{"formula": "Ni2AuSn", "sg": "Ama2", "case": "at 4 GPa", "xc": "DFT-r2SCAN", "V/N [Å³/atom]": 14.3}
{"formula": "monoclinic WAlS₄", "sg": "#12", "xc": "PET-MAD-S 1.6 (machine-learned potential)", "V/N [Å³/atom]": 18.9}